O₉Se₂V₂ [P2₁/c], nitrogen substitutional on oxygen (N_O), site 4e at 0.06 0.54 0.84
functional: r²SCAN+rVV10 with HSE06 band edges
remark: further charges may be stable
ZPL position for hole capture by a center of charge -1: 1.88 eV
relaxation energy for hole capture in charge state -1: 0.90 eV
mean phonon energy ħω for hole capture at q = -1: 59 meV
lower-bound estimate of the Huang–Rhys parameter S for hole trapping in charge state -1: 15.3
crossing-point barrier for nonradiative multiphonon hole capture by the center in charge state -1: 0.27 eV
PL peak position for radiative hole capture by the -1 charge state: 0.98 eV